Relaxed structures from a DFT study of Ca on Al's site next to Y on Al's site in Al2O3 (R-3c)

They can include metastable forms and reference structures, such as a clean host or a free molecule. Learned potentials proposed many of the starting structures, and made any amorphous part.

A periodic cell (Al74CaO114Y, net moment 1 μB), relaxed in r2SCAN:
190
Lattice="4.7594 10.9914 -4.332 7.1392 -9.6175 -4.332 -11.8986 -1.3739 -4.332" pbc="T T T"
O -0.731 -1.483 -11.909
O 1.649 0.119 -11.929
O -0.91 1.379 -11.935
Al -0.001 0.004 -11.078
Al 0.011 -2.743 -10.584
Al -2.368 1.379 -10.584
Al 2.373 1.379 -10.595
O -4.017 -1.256 -9.76
O 0.731 -1.264 -9.762
O 5.481 -1.25 -9.752
O -1.458 -0.013 -9.769
O 3.305 0.005 -9.767
O 0.724 1.257 -9.764
O 5.489 1.266 -9.76
O 3.128 2.857 -9.779
O 0.927 4.107 -9.753
O -1.657 5.393 -9.754
O -1.65 -5.375 -9.736
O -3.841 -4.099 -9.726
O 0.909 -4.119 -9.738
O -1.64 -2.855 -9.745
O 3.108 -2.851 -9.747
O -4.016 1.265 -9.748
O -1.643 2.863 -9.748
O -3.831 4.117 -9.743
Al -4.77 -5.475 -8.892
Al -0.008 -5.5 -8.904
Al -2.374 -1.377 -8.91
Al 2.378 -1.366 -8.936
Al 7.138 -1.322 -8.908
Al -4.746 2.745 -8.902
Al 0.004 2.74 -8.863
Al 4.767 2.75 -8.916
Al -2.379 6.871 -8.906
Al -4.758 -8.225 -8.418
Al -2.38 -4.131 -8.417
Al 2.344 -4.12 -8.423
Al -4.743 -0.002 -8.422
Al -0.001 -0.011 -8.437
Al 4.771 0 -8.446
Al 9.527 0.013 -8.42
Al -2.366 4.131 -8.42
Al 2.39 4.111 -8.436
Al -4.775 8.238 -8.411
O 1.525 2.69 -7.655
O -0.929 -9.616 -7.602
O -3.107 -8.356 -7.605
O -5.496 -6.759 -7.575
O -0.737 -6.773 -7.601
O -3.306 -5.498 -7.577
O 1.445 -5.503 -7.58
O -0.734 -4.252 -7.581
O -5.498 -4.245 -7.581
O 3.998 -4.215 -7.574
O -3.083 -2.65 -7.577
O 1.633 -2.655 -7.587
O 6.406 -2.607 -7.573
O -5.574 -1.443 -7.601
O -0.914 -1.386 -7.584
O 3.85 -1.386 -7.601
O 8.598 -1.334 -7.569
O 1.676 -0.151 -7.634
O -3.105 -0.129 -7.588
O 6.412 -0.097 -7.59
O -0.782 1.445 -7.634
O -5.444 1.505 -7.58
O 4.069 1.481 -7.609
O 8.8 1.498 -7.588
O -3.302 2.76 -7.589
O 6.226 2.75 -7.582
O -5.484 4.014 -7.572
O 4.049 4.02 -7.608
O 8.8 4.013 -7.581
O -0.717 4.07 -7.615
O -7.851 5.616 -7.571
O -3.111 5.614 -7.579
O 1.66 5.617 -7.601
O -5.673 6.865 -7.559
O -0.935 6.892 -7.591
O -3.116 8.143 -7.594
O -7.51 -0.132 -7.542
Al 2.456 1.334 -6.781
Al -2.42 1.359 -6.77
Al 0.006 5.553 -6.764
Al -2.382 9.625 -6.753
Al -7.136 -6.872 -6.731
Al -2.383 -6.875 -6.746
Al 2.363 -6.866 -6.721
Al -4.723 -2.784 -6.74
Al -0.023 -2.78 -6.738
Al 4.764 -2.746 -6.732
Al 9.537 -2.687 -6.723
Al -7.074 1.401 -6.722
Al 7.15 1.384 -6.743
Al -4.759 5.497 -6.735
Al 4.763 5.492 -6.739
Al 2.375 -9.597 -6.253
Al -0.007 -5.515 -6.258
Al -2.375 -1.383 -6.26
Al 2.339 -1.442 -6.298
Al 7.15 -1.363 -6.26
Al -9.564 2.813 -6.268
Al -4.742 2.752 -6.25
Al 4.76 2.762 -6.262
Al 7.141 6.84 -6.25
Al -2.383 6.877 -6.259
Al 2.376 6.887 -6.254
Al -4.762 -5.517 -6.248
Al 4.725 -5.486 -6.25
Al -7.084 -1.369 -6.235
Y 0.071 2.689 -5.896
O 3.24 0.013 -5.572
O -8.796 -1.471 -5.464
O 1.109 0.934 -5.469
O -8.63 1.359 -5.501
O 3.08 2.703 -5.507
O 3.11 -8.127 -5.402
O 0.924 -6.876 -5.42
O 5.675 -6.862 -5.428
O -1.654 -5.617 -5.427
O 3.099 -5.606 -5.399
O 7.842 -5.582 -5.387
O 0.721 -4.057 -5.407
O -8.787 -4.022 -5.414
O -4.036 -4.025 -5.419
O 5.481 -4.009 -5.421
O -6.21 -2.752 -5.415
O -1.47 -2.776 -5.426
O 3.293 -2.763 -5.417
O 0.717 -1.594 -5.418
O -4.016 -1.5 -5.403
O 5.496 -1.492 -5.416
O -6.397 0.112 -5.355
O -1.64 0.119 -5.427
O -3.895 1.326 -5.425
O 5.705 1.376 -5.431
O -6.411 2.636 -5.417
O -1.937 2.653 -5.386
O 5.497 4.232 -5.409
O -4.069 4.257 -5.404
O 0.862 4.538 -5.399
O -1.46 5.51 -5.418
O 3.344 5.543 -5.414
O 5.506 6.756 -5.401
O 0.713 6.876 -5.438
O 3.103 8.364 -5.403
O 0.925 9.654 -5.414
Al 4.76 -8.239 -4.571
Al -2.388 -4.137 -4.577
Al 2.37 -4.137 -4.562
Al -9.518 0.003 -4.584
Al -4.761 -0.021 -4.558
Al 2.445 4.2 -4.571
Al 4.75 8.225 -4.552
Al -0.019 -0.16 -4.53
Al 4.86 -0.007 -4.535
Al -2.442 4.183 -4.546
Al 2.385 -6.877 -4.08
Al -0.01 -2.804 -4.083
Al 4.746 -2.753 -4.086
Al -4.758 -2.745 -4.095
Al -7.125 1.365 -4.084
Al -2.434 1.388 -4.093
Al 4.786 5.509 -4.089
Al 0.034 5.577 -4.08
Ca 2.411 1.364 -3.707
O -0.694 1.311 -3.357
O -3.121 -2.866 -3.255
O -0.827 -1.328 -3.267
O 4.023 -1.252 -3.261
O 1.458 3.155 -3.296
O 3.839 4.119 -3.262
O -0.957 4.155 -3.291
O 1.656 -5.409 -3.235
O -0.927 -4.137 -3.245
O 3.84 -4.128 -3.246
O 1.645 -2.924 -3.235
O -5.483 -1.266 -3.243
O 1.287 -0.301 -3.178
O -3.309 0.01 -3.244
O -5.491 1.268 -3.228
O -3.139 2.872 -3.207
O 1.678 5.515 -3.223
Al 2.38 -1.458 -2.38
Al -2.419 -1.384 -2.406
Al -0.061 2.797 -2.389
Al 0.001 -0.068 -1.893
O 0.745 1.487 -1.154
O -1.646 -0.096 -1.099
O 0.915 -1.413 -1.014

A periodic cell (Al74CaO114Y, charge -1), relaxed in r2SCAN:
190
Lattice="4.7594 10.9914 -4.332 7.1392 -9.6175 -4.332 -11.8986 -1.3739 -4.332" pbc="T T T"
O -0.732 -1.482 -11.907
O 1.647 0.117 -11.928
O -0.913 1.378 -11.933
Al -0.001 0.003 -11.071
Al 0.013 -2.74 -10.582
Al -2.367 1.379 -10.584
Al 2.373 1.375 -10.592
O 3.104 -2.86 -9.757
O -4.015 -1.258 -9.763
O 0.734 -1.265 -9.757
O 5.482 -1.25 -9.759
O -1.458 -0.015 -9.773
O 3.302 0.002 -9.767
O -4.012 1.267 -9.75
O 0.723 1.257 -9.766
O 5.487 1.264 -9.758
O -1.644 2.868 -9.756
O 3.128 2.858 -9.783
O 0.927 4.109 -9.758
O -1.663 5.398 -9.764
O -1.647 -5.376 -9.734
O -3.833 -4.102 -9.726
O 0.906 -4.12 -9.738
O -1.639 -2.853 -9.743
O -3.833 4.118 -9.746
Al -4.768 -5.478 -8.895
Al -0.007 -5.501 -8.903
Al -2.374 -1.373 -8.909
Al 2.386 -1.375 -8.913
Al 7.131 -1.32 -8.908
Al -4.748 2.742 -8.905
Al 0.005 2.74 -8.862
Al 4.761 2.744 -8.911
Al -2.382 6.874 -8.911
Al -4.757 -8.229 -8.422
Al -2.376 -4.131 -8.415
Al 2.346 -4.116 -8.421
Al -4.761 -0.012 -8.425
Al 0.007 -0.005 -8.424
Al 4.755 -0.005 -8.429
Al 9.525 0.014 -8.421
Al -2.368 4.133 -8.428
Al 2.388 4.102 -8.429
Al -4.776 8.24 -8.416
O -0.804 1.45 -7.654
O 1.523 2.689 -7.657
O -0.931 -9.619 -7.6
O -3.108 -8.357 -7.603
O -5.493 -6.762 -7.577
O -0.736 -6.771 -7.599
O -3.302 -5.499 -7.577
O 1.445 -5.503 -7.58
O -5.492 -4.252 -7.582
O -0.729 -4.246 -7.579
O 4.002 -4.224 -7.576
O -3.084 -2.652 -7.577
O 1.645 -2.655 -7.582
O 6.412 -2.612 -7.58
O -5.586 -1.448 -7.607
O -0.915 -1.382 -7.582
O 3.855 -1.414 -7.631
O 8.6 -1.334 -7.568
O 1.681 -0.154 -7.629
O -3.116 -0.133 -7.592
O 6.409 -0.099 -7.59
O -5.449 1.505 -7.584
O 4.058 1.488 -7.606
O 8.797 1.499 -7.589
O -3.306 2.761 -7.591
O 6.227 2.751 -7.586
O -5.485 4.017 -7.574
O 4.052 4.028 -7.613
O 8.798 4.014 -7.585
O -0.721 4.09 -7.637
O -7.85 5.619 -7.57
O -3.113 5.613 -7.584
O 1.663 5.62 -7.602
O -5.675 6.866 -7.561
O -0.937 6.894 -7.595
O -3.119 8.141 -7.596
O -7.525 -0.13 -7.548
Al -2.428 1.352 -6.77
Al 0.008 5.56 -6.768
Al -7.136 -6.871 -6.737
Al -2.383 -6.877 -6.743
Al 2.358 -6.868 -6.722
Al -4.729 -2.782 -6.746
Al 0 -2.767 -6.736
Al 4.764 -2.742 -6.741
Al 9.538 -2.688 -6.721
Al 2.442 1.304 -6.71
Al -7.085 1.392 -6.728
Al 7.147 1.384 -6.741
Al -4.759 5.499 -6.734
Al 4.762 5.494 -6.74
Al -2.385 9.622 -6.746
Al 2.369 -9.599 -6.254
Al -4.762 -5.517 -6.251
Al -0.008 -5.51 -6.257
Al 4.728 -5.49 -6.251
Al -7.087 -1.374 -6.266
Al -2.378 -1.387 -6.258
Al 2.39 -1.387 -6.261
Al 7.151 -1.368 -6.256
Al -4.749 2.749 -6.253
Al -9.562 2.805 -6.27
Al 4.751 2.757 -6.267
Al 7.141 6.843 -6.255
Al -2.385 6.877 -6.261
Al 2.377 6.888 -6.253
Y 0.041 2.728 -5.919
O -8.797 -1.476 -5.461
O 3.27 0.026 -5.534
O 1.009 0.989 -5.499
O -8.625 1.364 -5.483
O 3.082 2.73 -5.512
O 3.107 -8.128 -5.404
O 0.921 -6.877 -5.421
O 5.675 -6.862 -5.427
O -1.653 -5.616 -5.427
O 3.098 -5.606 -5.4
O 7.844 -5.584 -5.386
O 0.723 -4.056 -5.406
O -8.792 -4.023 -5.414
O -4.035 -4.026 -5.42
O 5.487 -4.02 -5.426
O -6.211 -2.753 -5.418
O -1.468 -2.775 -5.427
O 3.304 -2.767 -5.416
O 0.725 -1.588 -5.417
O -4.022 -1.503 -5.405
O 5.517 -1.513 -5.417
O -6.403 0.107 -5.36
O -1.668 0.113 -5.425
O -3.911 1.322 -5.427
O 5.717 1.384 -5.435
O -6.413 2.636 -5.418
O -1.961 2.644 -5.382
O 5.497 4.233 -5.413
O -4.073 4.254 -5.405
O 0.874 4.553 -5.394
O -1.46 5.503 -5.424
O 3.347 5.548 -5.411
O 5.507 6.759 -5.402
O 0.712 6.884 -5.443
O 3.102 8.365 -5.403
O 0.922 9.653 -5.414
Al 4.758 -8.239 -4.572
Al -2.385 -4.137 -4.577
Al 2.373 -4.131 -4.566
Al -0.016 -0.131 -4.56
Al -9.519 -0.001 -4.588
Al -4.771 -0.023 -4.562
Al 4.815 -0.011 -4.597
Al 2.446 4.196 -4.566
Al 4.75 8.228 -4.552
Al -2.448 4.177 -4.545
Al 2.382 -6.875 -4.083
Al -0.008 -2.788 -4.086
Al -4.761 -2.744 -4.101
Al 4.753 -2.749 -4.093
Al -7.134 1.363 -4.09
Al -2.439 1.38 -4.091
Al 4.785 5.51 -4.09
Al 0.041 5.575 -4.082
Ca 2.403 1.332 -3.803
O 3.841 -4.129 -3.25
O -3.123 -2.864 -3.257
O -0.834 -1.321 -3.272
O 4.027 -1.266 -3.252
O -0.717 1.302 -3.329
O 1.48 3.142 -3.281
O -0.951 4.146 -3.3
O 3.845 4.126 -3.258
O 1.656 -5.407 -3.236
O -0.925 -4.13 -3.245
O 1.645 -2.922 -3.236
O -5.489 -1.267 -3.245
O 1.279 -0.297 -3.177
O -3.321 0.007 -3.242
O -5.499 1.267 -3.228
O -3.144 2.867 -3.204
O 1.681 5.516 -3.218
Al -2.421 -1.383 -2.409
Al 2.379 -1.45 -2.386
Al -0.051 2.788 -2.396
Al -0.008 -0.061 -1.909
O -1.651 -0.099 -1.095
O 0.739 1.486 -1.143
O 0.909 -1.41 -1.016
